DFT results

hexagonal AlN (P63mc) with In substituting for 2.78% of the Al atoms (1.3×10²¹ cm⁻³), periodic array of neutral dopants, at the undoped r2SCAN lattice, no spin-orbit coupling by TASK on r2SCAN geometries (remark: not checked against measurements) → number of itinerant carriers in the host bands per dopant 0.00